- Pt5Cu in P4/mmm, on the lattice of Au5Cu: PBEsol electronic density of states near the Fermi level (within about 0.2 eV) 1.680 states/eV per atom, direction-averaged ωp 5.468 eV, in-plane Drude plasma frequency 5.787 eV, intraband plasma frequency ωp (E ∥ c) 4.767 eV, directionally averaged resistivity–mean free path product 6.877 10⁻¹⁶ Ω m², bulk resistivity × MFP, basal plane 5.853 10⁻¹⁶ Ω m²
- LaNb₂Ru₃ in P4/mmm: HSE06 frequency of the lowest Γ-point optical mode (negative values denote imaginary frequencies) 62.54 cm⁻¹
- SrMg₂AsP in P3m1, 1 + 1 superlattice: SOGGA harmonic mean of the directional hole effective masses 0.281 m_0, modulus of rigidity (Hill average) 40.12 GPa, Young's modulus (Voigt–Reuss–Hill average) 96.79 GPa, ω_max(Γ) of the simulation cell 296.9 cm⁻¹, Poisson's ratio from the Hill-averaged bulk and shear moduli 0.206, longitudinal sound velocity vl (polycrystalline) 5.629 km/s
- Zn₄Al₃GaP₄O₄ in P1: MACE-MPA-0 (machine-learned potential) compression modulus 100 GPa
- MnPb₄ in Im3̄m: r2SCAN (remark: without LO-TO splitting) highest phonon wavenumber at q = 0 (without LO–TO splitting) 174 cm⁻¹
- ZnHg₃Te₄ in Amm2: LDA frequency of the lowest Γ-point optical mode (negative values denote imaginary frequencies) 17.02 cm⁻¹
- SrPdAu₄ in F4̄3m: PBEsol frequency of the lowest Γ-point optical mode (negative values denote imaginary frequencies) 35.87 cm⁻¹
- Sn₂S₃Se in P1̄, -0.8% biaxial strain in the (100) plane: r2SCAN+D3(BJ) calculated minimum vertical band gap 1.239 eV
- Ta₂V₂WMo in P4mm: PET-OMat-S (machine-learned potential) frequency of the lowest Γ-point optical mode (negative values denote imaginary frequencies) 48.48 cm⁻¹
- Na4Se3S in P3m1: HSE06 crystal density 3.018 g cm⁻³, average nearest-neighbour interatomic distance 2.668 Å, lattice parameter a 4.635 Å, cell length c 10.67 Å, mean nearest-neighbour distance of Se 2.380 Å, mean nearest-neighbour distance of S 2.289 Å
- Cs₄RbCuO₂Se in P4/mmm: LDA (remark: doubtful: it includes the strain energy of another functional's geometry) formation energy per atom -1.20 eV/atom
- In3GaAsN2Sb in Cm: r2SCAN formation energy per atom -0.04 eV/atom